Computed values

Task: estimate the DFT (r2SCAN) result for Al at the Ir/TiN coincidence phase boundary with (111) planes facing each other and Ti-terminated TiN (solute at the most compressed of the Ir sites, 1.02 nm² of interface per solute, matching 16:13 surface unit cells, rotated 13.9°, TiN at 0.8% and 0.8% strain) (remark: not checked against measurements; an idealized interface, with no sites tried inside the TiN).
Answer: segregation energy from a substitutional site in bulk Ir (negative if bound) 0.07 eV

Q: What does DFT (r2SCAN) give for W at the fcc Ir Σ5 (310)[001] symmetric tilt GB (one Ir atom replaced by solute per 0.94 nm² of GB, 0.6 Å from the boundary plane) (remark: this method missed its lab check)?
A: The segregation energy from a substitutional site in bulk Ir (negative if bound) is 0.51 eV.